First-principles data

According to r2SCAN-D4//ωB97X-D3(BJ), the AlF₃···CH₃ pre-reaction complex for gas-phase abstraction leading to AlF₂ + CH₃F (spin doublet) (remark: not checked against measurements) has an enthalpy change from the free reactants at 298 K of -51.3 kJ/mol. At the r2SCAN+rVV10 level, a top Mg atom (originally bonded to 5 O) carrying 2 hfac (the surface has 2 H on its O atoms) on clean MgO(100) surface (1.41 nm² supercell) (remark: a state may be metastable; crowded by its periodic images) shows a Bader partial charge on the magnesium atom of 1.77 e, a summed ligand Bader charge of -1.91 e, a distance the Mg atom is displaced outwards of 1.04 Å, a shortest bond length between the Mg atom and the surface of 1.99 Å and a number of surface bonds retained by the Mg atom of 2. According to r2SCAN+rVV10, SrZrO₃ perovskite (P21/c phase, (111) film, biaxial strain of +2%) (remark: not checked against measurements) has a strain energy E_strain relative to the zero-stress cell of 45.3 meV per formula unit and an average in-plane normal stress (positive in tension) of 5.4 GPa. At the DFT-PBEsol level, the V_Co defect in CoSi₂ (space group #225) (remark: the same calculation in r2SCAN missed its lab check on diffusion in compounds) shows a migration barrier of 2.55 eV and a sum of defect formation energy and migration barrier, stoichiometric crystal at 300 °C of 3.27 eV. At the RPBE//r2SCAN+rVV10 level, the reaction O-H* + Sn(OMe)4 → O-Sn(OMe)3* + MeOH (first ligand exchange) on hydroxylated wurtzite ZnO(0001) surface with a bridging OH density of 5.6 nm⁻² (1.08 nm² supercell) (remark: not checked against measurements; other bonds change too; the polar slab has an unscreened field) shows a pre-reaction adsorption energy, negative when bound of -0.97 eV. At the a mean-field microkinetic model on r2SCAN+rVV10//rev-vdW-DF2 (worse than guessing on published processes) level, thermal ALD of MoSi2 on Si-terminated tetragonal MoSi2(112) from MoCl5, then Si2Cl6, then H2 (doses: 10 Pa for 2 s then 100 Pa for 10 s then 100 Pa for 10 s, with 5 s purges) (remark: this model missed its lab check; some by-products' volatility is assumed; saturation is unsure, as dense layers rebuild the surface; etching, with solid MoCl2 favoured; that may be false, as this functional puts deposition too far uphill) shows a net Mo growth per cycle at 200 °C of -0.25 atoms/nm² and a net Si growth per cycle at 200 °C of -0.50 atoms/nm². According to r2SCAN ΔSCF on r2SCAN+rVV10 geometries, a surface Ru atom (bonded to H and 9 Ru, and to Si of the adsorbate; 1.1 Å below the adsorbate-free surface's top heavy atom) beside reacted SiH2(NMe2)2 (split into C4H12N2Si (on O and Ru) and 2 × H (on Ru)) on Ru(0001), with a quarter layer of O in hcp hollows (2×2) (coverage 0.99 per nm²) (remark: its lab check passed, but had no case like this; other products may be lower) has an E_B(Ru 3d5/2) (E_F = 0, calibrated to one experimental line) of 279.70 eV, a ΔBE(Ru 3d5/2) vs. the substrate peak of -0.29 eV, a Ru 3d5/2 CLS in the initial-state approximation, relative to the substrate peak of -0.43 eV and a Ru 3d5/2 core-level shift from the substrate line (final-state part only) of 0.14 eV. According to transition-state theory on rev-vdW-DF2//r2SCAN+rVV10, the reaction BH3(g) → BH2* + H* (dissociative adsorption) at the two atoms of one dimer (bare Ge and bare Ge) on 2×1-reconstructed Ge(001), otherwise Cl-terminated (2.56 nm² supercell) (remark: r2SCAN+rVV10 missed its lab check on barriers) has a log10 of the rate constant in s⁻¹ from the adsorbed state at 300 °C of 11.8, a log10 of the rate constant in s⁻¹ from the adsorbed state at 400 °C of 12.0 and a log10 of the rate constant in s⁻¹ from the adsorbed state at 500 °C of 12.2. At the ωB97M-V//ωB97X-D3(BJ) level, the gas-phase dissociative ionization e⁻ + SnMe2(CF3) → SnMe2 + CF3⁺ + 2 e⁻ (remark: not checked against measurements) shows a thermochemical threshold at 0 K of 10.69 eV. According to LAK, AuCu3-type Sn₃Y (space group #221) (r2SCAN-optimized geometry) has an areal ballistic conductance for transport normal to the (001) plane of 0.859 ×10¹⁵ S/m², an areal ballistic conductance for transport normal to the (110) plane of 0.825 ×10¹⁵ S/m² and an areal ballistic conductance for transport normal to the (111) plane of 0.818 ×10¹⁵ S/m². According to DFT (r2SCAN), an O atom (bonded to 1 In, 1 Ga and 1 Zn; 3.06 Å from the defect) at interstitial H (charge +1; as a hydroxyl; nearest metals Zn at 2.4 Å, Ga at 2.5 Å, In at 2.6 Å, In at 2.9 Å and Ga at 3.0 Å) in a-InGaZnO (In:Ga:Zn = 3:2:1) (remark: not checked against measurements; a learned potential made the glass; without the cell's charged background, about 0.2 eV higher per unit of positive charge; with the core hole its sign may differ) has an initial-state O 1s binding energy relative to the average for oxygen in the defect-free film of 0.03 eV and an initial-state O 1s core-level binding energy shift relative to the same atom in the defect-free structure of -0.02 eV. According to PBE0-D3(BJ), the gas-phase reaction [SiCl2]2 → 2 SiCl2 (remark: not checked against measurements) has an enthalpy change of dissociation at 298 K of 105.0 kJ/mol and a molar reaction entropy Δ_rS_m at 298 K and 1 bar of 154 J/(mol K). At the optB88-vdW//rev-vdW-DF2 level, the cyclic adsorbate cyclo[C(CO)CHCHCHCH] on a Rh(211) slab (remark: the same calculation in rev-vdW-DF2 missed its lab check) shows an adsorption energy, with more negative values meaning stronger binding of -3.60 eV and a formation energy E_f with respect to gaseous H₂O, CH₄ and H₂ of 5.46 eV. According to r2SCAN+rVV10, an unsupported (100) nanosheet comprising 6 cationic layers of orthorhombic Pca21-HfO₂ (polar axis ∥ c, double-sided H₂O adsorption at 4 per 25 Å² per face) (remark: not checked against measurements) has a mean bond distance from surface O to its 3 nearest-neighbor cations of 2.12 Å, a mean Bader charge of 3-coordinate oxygen at the surface of -1.33 e, an average metal–OH bond length of surface μ_1-OH of 2.14 Å, an average Bader charge on surface OH species coordinated to 1 metal atom of -0.70 e, a mean surface M–(μ_2-OH) distance of 2.13 Å and an average Bader charge of surface OH bonded to 2 cations of -0.67 e. According to RPBE, the Li_Pt defect in fcc Pt (remark: the same calculation in PBEsol missed its lab check) has an elastic dipole P, with P_ij = P δ_ij (positive for expansion of the host) of -5.4 eV. According to PBEsol on r2SCAN geometries, one Mo interstitial in FSG (SiOF) with 7% F (charge state q = +1, arithmetic mean over cells) (remark: not checked against measurements; the glass is a bond-switching model) has an E_m (10 Å, from lowest-energy site) of 0.65 eV. According to DFT-PBEsol, wurtzite GaN with Sc on 25% of the cation sites ((0001) film at +1% biaxial strain, one quasi-random Ga36Sc12N48 cell) (remark: the same calculation in r2SCAN+rVV10 missed its lab check) has an ε_∞ perpendicular to c of 6.21 and an ε∞ (E ∥ c) of 6.39. At the B2GP-PLYP-D3(BJ)//ωB97X-D3(BJ) level, the gas-phase dissociative ionization e⁻ + ZrF(NMe2)2 → ZrF(NMe2)⁺ + NMe2 + 2 e⁻ (remark: not checked against measurements) shows a thermochemical threshold at 0 K of 10.18 eV. According to ωB97X-D3(BJ), gaseous InF3(NHMe2) (name: (dimethylamine)trifluoroindium) has an E_ZPE of 2.762 eV. According to r2SCAN+rVV10, the reaction O-H* + MoO2Cl2 → O-MoO2Cl* + HCl at a full inhibitor layer of ethanethiol (bound by EtSH + OH* → C2H5S* + H2O; 4.5 per nm²) on amorphous Al2O3 with 7.2 OH per nm² (1.11 nm² cell) (remark: not checked against measurements; one patch of a glass that a learned potential made; the slab has a lower form) has a reaction energy with the products still adsorbed, referenced to the separated reactants of -0.32 eV. According to ωB97X-D3(BJ), gaseous WOBr3 (name: tribromooxotungsten) has a distance between W and O of 1.670 Å, a smallest tungsten–bromine internuclear separation (central atom to ligand) of 2.391 Å, a longest centre–ligand distance r_max(W–Br) of 2.397 Å, a minimum Br-W-Br angle of 98 deg, a widest Br–W–Br angle of 112 deg and a minimum Br-W-O angle of 108 deg. At the DFT (r2SCAN) level, an O atom (bonded to 2 In and 1 Zn; 2.94 Å from the defect) at interstitial H (charge +1; as a hydroxyl; nearest metals In at 2.4 Å, In at 2.7 Å, In at 2.8 Å, In at 2.9 Å and In at 3.3 Å) in amorphous indium zinc oxide with an atomic In:Zn ratio of 2:1 (remark: such values missed their lab check; a learned potential made the glass) shows a C_Q (e²qQ/h) of ¹⁷O of 4.69 MHz and an EFG asymmetry parameter η of 0.89. According to PBEsol ΔSCF on r2SCAN+rVV10 geometries, a C atom (bonded to 3 H and Si; one of 3 alike) of intact adsorbed SiHMe3 on Mo(110) slab with a p(2×1) array of O adatoms in threefold-coordinated hollows (½ monolayer) (θ = 0.89 nm⁻²) (remark: not checked against measurements; at best metastable, as a reacted form is lower; the hole is probably overscreened in this small cell) has a core-level C 1s binding-energy shift (relative to C bonded to 3 H and Si in gaseous SiHMe3, after adding the adsorbate-free surface's work function) of -0.61 eV. According to hybrid DFT (HSE06), interstitial N in zinc-blende GeSi (space group F-43m) (remark: a lower state may be missing; this method missed its lab check on levels) has a zero-phonon line energy E_ZPL for capture of a hole by the defect with charge -1 of 0.62 eV, a Franck–Condon relaxation energy on hole trapping by the -1 charge state of 0.30 eV, a mean energy of the phonons coupled to hole capture by a centre of charge -1 of 35 meV, a Huang–Rhys factor (lower bound) for hole capture in the -1 charge state of 8.6, a classical NMP hole-capture barrier (initial charge state -1) of 0.09 eV and a vertical emission energy for radiative hole capture by the -1 state of 0.32 eV.